First-principles data

pre-reaction complex of the gas-phase ligand exchange Hf(CH3O)4 + Zn(C2H5)2 → Hf(C2H5)(CH3O)3 + Zn(C2H5)(CH3O), calculated as a singlet by ωB97X-D3(BJ) => Hf-O bond length (bond that breaks during the reaction) 1.95 Å, bond order (Mayer) of the Hf–O bond broken on going from reactants to products 0.86, Zn-C bond length (bond that breaks during the reaction) 1.98 Å, bond order (Mayer) of the Zn–C bond broken on going from reactants to products 0.97, d(Hf–C) for the bond formed by the reaction 3.39 Å, hafnium-carbon bond order from Mayer analysis for the bond that the reaction forms 0.05
amorphous Si3N4 with NH2 and NH surface densities of 4.3 and 4.3 nm⁻², etch step (*N)2(*NH)SiF + HF(g) → (*N)(*NH)SiF2 + *NH (HF breaking the Si-N back bond (to *N)), central Si with r(Si–F) = 1.61 Å and r(Si–N) = 1.70, 1.78, 1.82 Å before reaction, scissile bond 1.78 Å, A_cell = 1.16 nm² by RPBE//r²SCAN+rVV10 (remark: not checked against measurements; its edge-sharing tetrahedra may be unusually reactive; one patch of a glass that a learned potential made; one site of one small amorphous model; the surface is metastable, as it has a lower form) => ΔE (separated reactants → product) -0.69 eV
V_O point defect at the 180° DW on (010) in o-ZrO2 (Pca2_1), no sign change of the tetragonal X2⁻ mode, polar layers in register, net charge 0, defect at fractional position (0.25, 0.25, 0.25) of the nonpolar parent, O site with CN = 4, wall area 54 Å² per defect, wall migration by the shift-inside path (O stays in its cation tetrahedron) by LDA on r²SCAN+rVV10 geometries (remark: not checked against measurements) => highest overall energy barrier for domain-wall motion past the defect in the easier direction 0.222 eV, maximum cumulative energy rise as the domain wall passes the defect, harder direction 0.223 eV
Si2CN4 (Aea2), Ti at an interstitial site by HSE06 (remark: a lower state may be missing; this method missed its lab check) => maximum stable charge state, q_max 3 e
α-cristobalite-type SiO2(101) with a surface chlorine concentration of 4.9 × 10¹⁸ atoms m⁻², Al atom (in C2H6Al; bonded to 2 C, and to Cl of the surface) of reacted AlMe3 (split into C2H6AlCl (with Cl from the slab, with no bond to the surface) and CH3 (on Si)), at a coverage of 0.61/nm² by HSE06 ΔSCF on r²SCAN+rVV10 geometries (remark: its lab check passed, but had no case like this; its calibration, in a metal, may not carry over; other products may be lower) => Al 2p3/2 BE (vs. E_vac of the adsorbate-free surface, one-point calibration to experiment) 79.34 eV
amorphous indium-zinc oxide (1:3 In:Zn), H atom (neighbours Zn at 1.57 Å (which has 3 O), In at 2.09 Å (6 O); nearest O at 2.26 and 2.45 Å) at an O vacancy with one H 4.1 Å away (charge -1; as H on metal; the missing O was bonded to 1 In and 3 Zn; the metals nearest to the vacant site are In at 1.4 Å, Zn at 1.8 Å, Zn at 2.1 Å, Zn at 2.7 Å and Zn at 3.3 Å) by r2SCAN (remark: such values missed their lab check, which had only other elements; a learned potential made the glass; it may ionize in a larger cell; metals trap two of the electrons, and in HSE06 such forms are almost never as stable as charge +1) => ²H quadrupolar coupling constant (C_Q) 0.065 MHz, EFG tensor asymmetry 0.32
interstitial H near the interface of pseudomorphic Al0.25Ga0.75N on GaN(0001), 5.3 Å into the GaN from interface 1, the Ga face, (0001), of GaN against Al0.25Ga0.75N, bonded to 1 N at charge +1, bonded to 3 Ga at charge -1, Fermi level at the VBM of GaN, against H2 molecules by HSE06 (remark: one site in one model; its depth differs with its charge; not checked against measurements) => defect formation energy in charge state +1 -0.71 eV
near-interface N vacancy in Si3N4/Si(111), distance to interface 1 = 1.2 Å, in a-Si3N4, Si coordination number 3 by r2SCAN (remark: one site in one model; shallow levels aren't counted; the defect moves or rebonds away from this site) => stable charge state q for EF = EV (Si) 1 e, equilibrium defect charge for the Fermi level at EC of Si -1 e
gas-phase reaction of Nb(N(CH3)2)5 with CH3 to form Nb(CH3NCH2)(N(CH3)2)4 and CH4 by ωB97M-V//ωB97X-D3(BJ) (remark: this method missed its lab check on activation energies) => ΔH‡ (298 K, doublet path, vs. separated reactants) 30.8 kJ/mol
aqueous cleavage of the Zn-O bond of Zn(OH)(H2O)2-OGa(OH)2(H2O) (a cluster model of an oxide of In, Ga, Zn or Sn, such as IGZO or ITO) by HF with H3O⁺, 3 additional explicit water molecules, 1 M preassociated etchant, incoming ligand binds to the metal first by ωB97M-V/C-PCM//B3LYP-D4 (remark: this method missed its lab check; includes the metal's uptake of water; the metal may hold too few waters; forms with a further bridge, which can be much lower, were left out) => relative Gibbs energy of the pre-reactive complex (25 °C, separated reactants as zero) -100.8 kJ/mol, Gibbs free energy change at 25 °C from the separated reactants to transition state 1 (Zn-F bond-forming step) -70.6 kJ/mol, ΔG of the intermediate vs. separated reactants (bond intact, new ligand other than H2O on the metal, 25 °C) -103.7 kJ/mol, ΔG of the product complex vs. separated reactants (25 °C) -94.5 kJ/mol
near-interface N_O in an a-Al2O3/a-In3GaZn2O8 stack, at a depth of 0.1 Å in amorphous In3GaZn2O8 from interface 1 by HSE06 (remark: one site in one model; a metastable level; the glass itself may hold the carrier; this method missed its lab check) => defect level (+1/0) above EV of a-In3GaZn2O8 1.54 eV, defect level (0/-1) above EV of a-In3GaZn2O8 1.62 eV
solid Re(C5H4I)(CO)3 (C5H4I has SMILES Ic1cc[cH-]c1), molecular crystal, space group P212121, 4 formula units per primitive cell by r²SCAN+rVV10//rev-vdW-DF2 (remark: the same calculation in rev-vdW-DF2 missed its lab check on differences between like compounds; melting and decomposition are ignored; a very soft mode may overstate the entropy and pressure) => log10 of the vapor pressure in Pa at 25 °C -1.9, log10 of the vapor pressure in Pa at 75 °C 0.7, log10 of the vapor pressure in Pa at 125 °C 2.6, T_subl at p_sat = 1 Torr 384 K